DFT results

compound  system  method  remark  result
Si-terminated (001) surface of MnP-type NiSi with one C adatom per supercell  cut with its top layer 0.59 Å above the next (Ni) layer, 103 Å² surface cell  LAK + Boltzmann transport  the same calculation in r2SCAN missed its lab check on pure metals; the bare face reconstructs in this cell  diffusivity of surface scattering, 1 - p (0 if perfectly specular) 0.629; direction-averaged (ρ − ρ_bulk)·d per surface of a thick film 11.29 μΩ cm nm; dρ/d(1/t) per surface in the thick-film limit, J ∥ [010] 14.57 μΩ cm nm; dρ/d(1/t) per surface in the thick-film limit, J ∥ [100] 8.02 μΩ cm nm; defect cross-section for diffuse scattering 21.6 Å²; Δ(ρt)/nd with nd in nm⁻² (clean surface as reference) 3.87 μΩ cm nm
Al/Sc-terminated L12 Al3Sc(210) with a flat, clean surface  primitive surface cell  LAK + Boltzmann transport  the same calculation in r2SCAN missed its lab check on pure metals  diffusivity of surface scattering, 1 - p (0 if perfectly specular) 0.633; direction-averaged (ρ − ρ_bulk)·d per surface of a thick film 16.17 μΩ cm nm; dρ/d(1/t) per surface in the thick-film limit, J ∥ [001] 13.34 μΩ cm nm; dρ/d(1/t) per surface in the thick-film limit, J ∥ [1-20] 19.00 μΩ cm nm; complement of the specularity parameter, 1 - p, before structural relaxation (0 for specular scattering) 0.632; resistivity increase due to surface scattering times film thickness, per surface, for thick films with specularity set to zero 25.57 μΩ cm nm
clean Si-terminated MoSi2(112) surface (C11b)  cut with its top layer 0.65 Å above the next (Mo) layer, primitive surface cell  LAK + Boltzmann transport  the same calculation in r2SCAN missed its lab check on pure metals  diffusivity of surface scattering, 1 - p (0 if perfectly specular) 0.752; direction-averaged (ρ − ρ_bulk)·d per surface of a thick film 103.27 μΩ cm nm; dρ/d(1/t) per surface in the thick-film limit, J ∥ [11-1] 183.63 μΩ cm nm; dρ/d(1/t) per surface in the thick-film limit, J ∥ [1-10] 20.90 μΩ cm nm; complement of the specularity parameter, 1 - p, before structural relaxation (0 for specular scattering) 0.770; resistivity increase due to surface scattering times film thickness, per surface, for thick films with specularity set to zero 137.41 μΩ cm nm
slab of NiAl(110) (CsCl prototype) topped by a thin Ta layer that was melted and then quenched  layer of 26 atoms per nm², mean of 2 samples, 93 Å² surface cell  r2SCAN + Boltzmann transport  this method missed its lab check on pure metals; a learned potential made the layer; so thin a layer can crystallize, which makes the result depend on the cell  diffusivity of surface scattering, 1 - p (0 if perfectly specular) 0.662; direction-averaged (ρ − ρ_bulk)·d per surface of a thick film 9.16 μΩ cm nm; dρ/d(1/t) per surface in the thick-film limit, J ∥ [001] 5.47 μΩ cm nm; dρ/d(1/t) per surface in the thick-film limit, J ∥ [1-10] 12.88 μΩ cm nm
fcc Cu(110) with one adsorbed Cu atom per cell  108 Å² surface cell  PBEsol + Boltzmann transport  the same calculation in r2SCAN missed its lab check  diffusivity of surface scattering, 1 - p (0 if perfectly specular) 0.189; direction-averaged (ρ − ρ_bulk)·d per surface of a thick film 2.48 μΩ cm nm; dρ/d(1/t) per surface in the thick-film limit, J ∥ [1-10] 1.48 μΩ cm nm; dρ/d(1/t) per surface in the thick-film limit, J ∥ [001] 3.48 μΩ cm nm; defect cross-section for diffuse scattering 8.4 Å²; Δ(ρt)/nd with nd in nm⁻² (clean surface as reference) 1.10 μΩ cm nm
CsCl-type OsAl(110) with one adsorbed H atom per cell  102 Å² surface cell  r2SCAN + Boltzmann transport  this method missed its lab check on pure metals; the bare face reconstructs in this cell  diffusivity of surface scattering, 1 - p (0 if perfectly specular) 0.642; direction-averaged (ρ − ρ_bulk)·d per surface of a thick film 7.03 μΩ cm nm; dρ/d(1/t) per surface in the thick-film limit, J ∥ [001] 3.07 μΩ cm nm; dρ/d(1/t) per surface in the thick-film limit, J ∥ [1-10] 10.98 μΩ cm nm; defect cross-section for diffuse scattering 6.5 Å²; Δ(ρt)/nd with nd in nm⁻² (clean surface as reference) 0.71 μΩ cm nm
annealed fcc Ir(111) surface with 3.9 randomly deposited O atoms per nm²  mean of 2 samples, 102 Å² surface cell  PBEsol + Boltzmann transport  the same calculation in r2SCAN missed its lab check  diffusivity of surface scattering, 1 - p (0 if perfectly specular) 0.917; slope of film resistivity versus inverse thickness per surface, thick-film limit 5.39 μΩ cm nm
clean, flat (100) facet of CsCl-structured NiAl with Al termination  primitive surface cell  LAK + Boltzmann transport  the same calculation in r2SCAN missed its lab check on pure metals  diffusivity of surface scattering, 1 - p (0 if perfectly specular) 0.026; slope of film resistivity versus inverse thickness per surface, thick-film limit 0.30 μΩ cm nm; complement of the specularity parameter, 1 - p, before structural relaxation (0 for specular scattering) 0.018; resistivity increase due to surface scattering times film thickness, per surface, for thick films with specularity set to zero 11.29 μΩ cm nm
fluorite AuAl2(110) under a thin melt-quenched SiO2 layer  layer of 39 atoms per nm², mean of 2 samples, 153 Å² surface cell  PBEsol + Boltzmann transport  the same calculation in r2SCAN missed its lab check on pure metals; a learned potential made the layer; the bare face reconstructs in this cell  diffusivity of surface scattering, 1 - p (0 if perfectly specular) 0.834; direction-averaged (ρ − ρ_bulk)·d per surface of a thick film 14.65 μΩ cm nm; dρ/d(1/t) per surface in the thick-film limit, J ∥ [1-10] 14.49 μΩ cm nm; dρ/d(1/t) per surface in the thick-film limit, J ∥ [001] 14.80 μΩ cm nm
D513 Ni2Al3(11-20) with one adsorbed O atom per cell  135 Å² surface cell  r2SCAN + Boltzmann transport  this method missed its lab check on pure metals  diffusivity of surface scattering, 1 - p (0 if perfectly specular) 0.389; direction-averaged (ρ − ρ_bulk)·d per surface of a thick film 11.82 μΩ cm nm; dρ/d(1/t) per surface in the thick-film limit, J ∥ [0001] 14.61 μΩ cm nm; dρ/d(1/t) per surface in the thick-film limit, J ∥ [1-100] 9.04 μΩ cm nm; defect cross-section for diffuse scattering 41.2 Å²; Δ(ρt)/nd with nd in nm⁻² (clean surface as reference) 12.52 μΩ cm nm
Al-terminated C2/m CuAl(001) with one adsorbed F atom per cell  cut with its top layer 0.22 Å above the next (Al) layer, termination variant 1, 146 Å² surface cell, cell with β = 125°  PBEsol + Boltzmann transport  the same calculation in r2SCAN missed its lab check on pure metals; the bare face reconstructs in this cell  diffusivity of surface scattering, 1 - p (0 if perfectly specular) 0.582; direction-averaged (ρ − ρ_bulk)·d per surface of a thick film 13.49 μΩ cm nm; dρ/d(1/t) per surface in the thick-film limit, J ∥ [010] 9.82 μΩ cm nm; dρ/d(1/t) per surface in the thick-film limit, J ∥ [100] 17.14 μΩ cm nm; defect cross-section for diffuse scattering 3.4 Å²; Δ(ρt)/nd with nd in nm⁻² (clean surface as reference) 0.80 μΩ cm nm
fcc Rh(100) roughened by a compact island of about half a monolayer of its own atoms  116 Å² surface cell  r2SCAN + Boltzmann transport  this method missed its lab check  diffusivity of surface scattering, 1 - p (0 if perfectly specular) 0.830; slope of film resistivity versus inverse thickness per surface, thick-film limit 5.52 μΩ cm nm
fcc Cu(110) surface covered by a thin Ru layer quenched from the melt  layer of 30 atoms per nm², mean of 2 samples, 108 Å² surface cell  r2SCAN + Boltzmann transport  this method missed its lab check; a learned potential made the layer; so thin a layer can crystallize, which makes the result depend on the cell  diffusivity of surface scattering, 1 - p (0 if perfectly specular) 0.820; direction-averaged (ρ − ρ_bulk)·d per surface of a thick film 10.79 μΩ cm nm; dρ/d(1/t) per surface in the thick-film limit, J ∥ [1-10] 10.59 μΩ cm nm; dρ/d(1/t) per surface in the thick-film limit, J ∥ [001] 10.98 μΩ cm nm
clean, flat (001) facet of MnP-structured PtSi with Si termination  cut with its top layer 0.98 Å above the next (Si) layer, primitive surface cell  PBEsol + Boltzmann transport  the same calculation in r2SCAN missed its lab check on pure metals  diffusivity of surface scattering, 1 - p (0 if perfectly specular) 0.210; direction-averaged (ρ − ρ_bulk)·d per surface of a thick film 5.33 μΩ cm nm; dρ/d(1/t) per surface in the thick-film limit, J ∥ [010] 8.47 μΩ cm nm; dρ/d(1/t) per surface in the thick-film limit, J ∥ [100] 2.24 μΩ cm nm; complement of the specularity parameter, 1 - p, before structural relaxation (0 for specular scattering) 0.159; resistivity increase due to surface scattering times film thickness, per surface, for thick films with specularity set to zero 25.35 μΩ cm nm
hcp Ru(0001) dosed at random with H to 7.9 atoms/nm² and then annealed  mean of 2 samples, 101 Å² surface cell  PBEsol + Boltzmann transport  the same calculation in r2SCAN missed its lab check  diffusivity of surface scattering, 1 - p (0 if perfectly specular) 0.264; slope of film resistivity versus inverse thickness per surface, thick-film limit 1.90 μΩ cm nm
atomically flat, clean C49 ZrSi2 (110) surface with Si termination  cut with its top layer 0.37 Å above the next (Si) layer, primitive surface cell  PBEsol + Boltzmann transport  the same calculation in r2SCAN missed its lab check on pure metals  diffusivity of surface scattering, 1 - p (0 if perfectly specular) 0.694; direction-averaged (ρ − ρ_bulk)·d per surface of a thick film 37.87 μΩ cm nm; dρ/d(1/t) per surface in the thick-film limit, J ∥ [001] 24.79 μΩ cm nm; dρ/d(1/t) per surface in the thick-film limit, J ∥ [1-10] 50.99 μΩ cm nm; complement of the specularity parameter, 1 - p, before structural relaxation (0 for specular scattering) 0.681; resistivity increase due to surface scattering times film thickness, per surface, for thick films with specularity set to zero 54.54 μΩ cm nm
IrAl(110) (CsCl structure) roughened with 0.75 ML of native adatoms randomly placed on lattice sites  mean of 2 samples, 101 Å² surface cell  LAK + Boltzmann transport  the same calculation in r2SCAN missed its lab check on pure metals; a wider cell would probably scatter more  diffusivity of surface scattering, 1 - p (0 if perfectly specular) 0.451; direction-averaged (ρ − ρ_bulk)·d per surface of a thick film 22.02 μΩ cm nm; dρ/d(1/t) per surface in the thick-film limit, J ∥ [001] 15.62 μΩ cm nm; dρ/d(1/t) per surface in the thick-film limit, J ∥ [1-10] 28.63 μΩ cm nm
face-centered cubic Ir(100) coated with a thin melt-quenched IrO2 film  layer of 43 atoms per nm², mean of 2 samples, 118 Å² surface cell  LAK + Boltzmann transport  the same calculation in r2SCAN missed its lab check; a learned potential made the layer  diffusivity of surface scattering, 1 - p (0 if perfectly specular) 0.904; slope of film resistivity versus inverse thickness per surface, thick-film limit 6.79 μΩ cm nm
Si-terminated fluorite NiSi2(111) with an ordered adlayer of one O atom per primitive surface cell  cut with its top layer 0.78 Å above the next (Ni) layer, primitive surface cell  LAK + Boltzmann transport  the same calculation in r2SCAN missed its lab check on pure metals; the layer's order was imposed; the layer has no moiré or disorder to scatter from  diffusivity of surface scattering, 1 - p (0 if perfectly specular) 0.532; slope of film resistivity versus inverse thickness per surface, thick-film limit 16.68 μΩ cm nm
face-centered cubic Rh(111) coated with a thin melt-quenched Si3N4 film  layer of 48 atoms per nm², mean of 2 samples, 100 Å² surface cell  LAK + Boltzmann transport  the same calculation in r2SCAN missed its lab check; a learned potential made the layer  diffusivity of surface scattering, 1 - p (0 if perfectly specular) 0.872; slope of film resistivity versus inverse thickness per surface, thick-film limit 4.51 μΩ cm nm
bcc W(100) roughened by 0.5 monolayer of its own atoms on random lattice sites  mean of 2 samples, 161 Å² surface cell  r2SCAN + Boltzmann transport  this method missed its lab check; the bare face reconstructs in this cell  diffusivity of surface scattering, 1 - p (0 if perfectly specular) 0.812; slope of film resistivity versus inverse thickness per surface, thick-film limit 15.79 μΩ cm nm
face-centered cubic Ir(111) coated with a thin melt-quenched SiO2 film  layer of 38 atoms per nm², mean of 2 samples, 102 Å² surface cell  PBEsol+SOC + Boltzmann transport  the same calculation in r2SCAN missed its lab check; a learned potential made the layer  diffusivity of surface scattering, 1 - p (0 if perfectly specular) 0.815; slope of film resistivity versus inverse thickness per surface, thick-film limit 5.08 μΩ cm nm
thin Al2O3 layer, melted and quenched, on top of an hcp-Ru(10-11) surface  layer of 52 atoms per nm², mean of 2 samples, cut with its top layer 0.34 Å above the next, 105 Å² surface cell  PBEsol + Boltzmann transport  the same calculation in r2SCAN missed its lab check; a learned potential made the layer  diffusivity of surface scattering, 1 - p (0 if perfectly specular) 0.778; direction-averaged (ρ − ρ_bulk)·d per surface of a thick film 7.05 μΩ cm nm; dρ/d(1/t) per surface in the thick-film limit, J ∥ [1-210] 7.09 μΩ cm nm; dρ/d(1/t) per surface in the thick-film limit, J ∥ [10-1-2] 7.00 μΩ cm nm
(100)-oriented θ-CuAl2 surface ending in a layer of Al and bearing a single H adatom in each cell  cut with its top layer 1.09 Å above the next (Al) layer, 115 Å² surface cell  PBEsol + Boltzmann transport  the same calculation in r2SCAN missed its lab check on pure metals; the bare face reconstructs in this cell  diffusivity of surface scattering, 1 - p (0 if perfectly specular) 0.462; direction-averaged (ρ − ρ_bulk)·d per surface of a thick film 6.53 μΩ cm nm; dρ/d(1/t) per surface in the thick-film limit, J ∥ [001] 5.28 μΩ cm nm; dρ/d(1/t) per surface in the thick-film limit, J ∥ [010] 7.76 μΩ cm nm; defect cross-section for diffuse scattering -0.4 Å²; Δ(ρt)/nd with nd in nm⁻² (clean surface as reference) -0.05 μΩ cm nm